wurtzite ZnO(0001) capacitor with Co(0001) electrodes under short-circuit boundary conditions, 8 cation planes thick, hcp Co strained to fit the film, abrupt single-domain model by RPBE on r²SCAN+rVV10 geometries (remark: not checked against measurements; an electrode reconstructed; carriers spilled into the film in r2SCAN+rVV10, so barriers and fields reflect a pinned band edge, not the interface) => E⊥ in the film (normal to the film plane, negative if opposing P) 4.5 MV/cm
a shorted capacitor of polar (Pca21) ZrO2 (111) between Ru(0001) electrodes, 6 cation planes thick, hcp Ru strained to fit the film, abrupt single-domain model, polarization counted from cubic fluorite, with 1 O removed for each outermost cation at its top interface, polarized away from the top interface by RPBE on r²SCAN+rVV10 geometries (remark: not checked against measurements) => E⊥ in the film (normal to the film plane, negative if opposing P) 2.3 MV/cm